Calculated properties

r2SCAN+rVV10 run on bare Pt(111), Si atom (in Cl3Si; bonded to 3 Cl, and to Pt of the surface) of reacted SiHCl3 (split into Cl3Si (on Pt) and H (on Pt)), coverage 0.94 per nm² (remark: other products may be lower) finished: shortest Si–Cl bond = 2.05 angstrom, Si-Cl bond length (max) = 2.11 angstrom, distance from adsorbate Si to the bonded surface Pt atom = 2.24 angstrom, z − z(top heavy atom of the adsorbate-free surface) = 2.3 angstrom
HSE06 run on zincblende indium(III) phosphide, Zr-on-In substitution, in its lowest form at each charge finished: isotropic elastic dipole in charge state +1 with the Fermi level at the VBM (positive for lattice expansion) = 1.5 eV
r2SCAN run on an extra K atom in amorphous Ta40W35Si25, relaxed from the largest voids, mean over sites (remark: a learned potential made the glass) finished: net Bader charge on K in the relaxed resting position = 0.46 e, atomic volume of K at its relaxed site from Bader analysis = 13.5 Å3, local moment on the K atom at its resting site = 0 μB, relaxed NN distance around K = 2.58 angstrom
r2SCAN run on interstitial hydrogen near the HfO2/Ge(001) heterointerface, 0.5 Å into the Ge from interface 2, the lower (001) face of Ge against HfO2, bonded to 1 O at charge +1, bonded to 1 O at charge -1, Fermi level at the VBM of Ge, against H2 molecules (remark: one site in one model; its depth differs with its charge; not checked against measurements) finished: E_f (q = +1) = -1.16 eV
r2SCAN run on O interstitial in amorphous Ga-Zn-O (Ga:Zn = 5:1), mean over sites (remark: a learned potential made the glass; not checked against measurements; a lower hop is often missed) finished: lowest single-hop barrier (charge -2, the spare oxide ion moves on) = 1.00 eV
r2SCAN+rVV10 run on bare Cu2O(111), reaction AlMe3 → AlMe2* + Me* (dissociative adsorption), 1.24 nm² cell (remark: the reference surface relaxed to a lower form; charges from the smooth valence density) finished: q_Bader of the atoms that came from the gas, with the products adsorbed = 0.87 e
a mean-field microkinetic model on optB88-vdW//rev-vdW-DF2 (worse than guessing on published processes) run on thermal ALD of Ti5Si3 on Si/Ti-terminated Ti5Si3(0001) from Ti(N(CH3)2)2Cl2, then SiH2Cl2, doses: 10 Pa for 2 s then 100 Pa for 10 s, with 5 s purges (remark: this model missed its lab check; growth from the precursor alone may be false; the model has no sink for the precursor's carbon, so any that stays limits growth; some by-products' volatility is assumed; etching, with solid C favoured; that may be false, as this functional puts deposition too far uphill; the amount may depend on the film's assumed reach; the precursor alone deposits more if its residues can form a compound) finished: net areal density of Si atoms added per cycle at 400 °C = -5.6 atoms/nm², net areal density of Ti atoms added per cycle at 400 °C = -9.4 atoms/nm²
r2SCAN+rVV10 run on adsorbate-free Ti (0001) facet, C atom (in C2H5O; bonded to 3 H and C) of reacted EtOH (split into C2H5O (on Ti) and H (on Ti)), coverage 0.84 per nm² (remark: other products may be lower) finished: r(C-H) = 1.09 angstrom, C–C bond length = 1.51 angstrom, z − z(top heavy atom of the adsorbate-free surface) = 3.4 angstrom
r2SCAN on HSE06 geometries run on alpha-Al2O3 (R-3c), F on O's site next to F on O's site, charge -1, spin 1/2, about C1 symmetry, nucleus: O with 3 Al at 1.82 to 1.89 Å, 2.45 Å from the atom with the most spin (remark: this charge is never the stable one) finished: electric quadrupole interaction constant eQV_zz/h of O-17 = 2.98 MHz, net spin within the atom's Voronoi cell = 0.049 electrons
r2SCAN-D4/SMD//B3LYP-D4 with no outer waters run on aqueous conversion of [Bi(C4H3O6)(H2O)3] (roughly octahedral, singlet, ligand bound by 1 alcohol O and 2 carboxyl O, protonated at alcohol O) to [Bi(C4H3O6)(H2O)2] (square pyramidal, singlet, ligand bound by 1 alcohol O and 2 carboxyl O, protonated at alcohol O), balanced by liquid water; ligand, in any protonation state: L-tartrate (remark: not checked against measurements) finished: ΔG° at 25 °C = -3.1 kJ/mol
HSE06 ΔSCF on r2SCAN geometries run on 2H-tungsten disulphide (P6_3/mmc), complex formed by a Ta-on-W substitution and interstitial H, 2H polytype, at the measured lattice, charge 0, atom: S with 2 W at 2.41 Å and 1 Ta at 2.42 Å, 2.4 Å from the defect (remark: such values missed their lab check, which had only other elements) finished: S 2p BE shift vs. pristine crystal = -0.26 eV
DD-PBE0 on HSE06 geometries run on monoclinic ZrO2 (P21/c), Ti on Zr's site next to interstitial O, charge -1, spin 1/2, about C1 symmetry, nucleus: O with 3 Zr at 2.06 to 2.12 Å, 4.46 Å from the atom with the most spin (remark: this charge is never the stable one) finished: Fermi contact hyperfine coupling a_iso of ¹⁷O = -5.25 MHz, electron–nuclear dipolar coupling constant T for ¹⁷O (A∥ = A_iso + 2T) = -3.31 MHz, electric quadrupole interaction constant eQV_zz/h of O-17 = -0.77 MHz, net spin within the atom's Voronoi cell = 0.019 electrons